DFT results

According to r2SCAN ΔSCF, an O atom (of a hydroxyl; neighbours Ga at 1.87 Å (which has 4 O), In at 2.14 Å (6 O); H at 1.022 Å; 1.02 Å from the defect) at interstitial H (charge +1; as a hydroxyl; nearest metals Ga at 2.3 Å, Zn at 2.5 Å, Zn at 2.7 Å, In at 2.8 Å and In at 3.5 Å) in amorphous InGaZnO4 generated with a cooling rate of 270 K/ps (remark: a learned potential made the glass; includes a lasting rearrangement of the glass; without the cell's charged background, about 0.2 eV higher per unit of positive charge) has an O 1s XPS binding energy shift vs. the mean over O atoms in the defect-free film of 0.91 eV.